First-principles data

At the PBEsol+U+D4 level, ZnInNO (Pmc2$_1$) shows a mean atomic volume of 13.5 Å^3/atom.